DFT results

compound	symmetry	theory	lowest optical phonon at the zone centre (negative if imaginary) [cm⁻¹]	resistivity from phonons at 300 K (in the basal plane) [μΩ cm]	resistivity from phonons at 300 K (along c) [μΩ cm]	electron-phonon coupling constant λ	electrons' mean free path at 300 K [nm]
trigonal In2Al2YLa	P-3m1	GGA-PBEsol	57.03	57.58	62.34	0.802	3.796